According to hybrid DFT (HSE06), HfRh₂Zn (Fm3̄m, cubic) has a lowest Γ-point phonon frequency excluding acoustic modes (imaginary reported as negative) of 168.1 cm-1.
According to Stillinger-Weber (force field), ordered CdS₀.₅Te₀.₅ (Pmn2₁, orthorhombic) has a lowest Γ-point phonon frequency excluding acoustic modes (imaginary reported as negative) of 60.69 cm-1.
At the DFT (PBEsol) level, Ca₃MgO₄ (Cmmm, orthorhombic) (-1.6% axial strain in the [001] direction) shows a lowest Γ-point phonon frequency excluding acoustic modes (imaginary reported as negative) of 156.0 cm-1, a mean clamped-ion dielectric constant of 3.800 and a static refractive index n(0) averaged over directions of 1.949.
At the DFT (r2SCAN) level, Cu₃IrMg₆Rh₂ (C2/m, monoclinic) (under 12 GPa) shows a lowest Γ-point phonon frequency excluding acoustic modes (imaginary reported as negative) of 69.40 cm-1.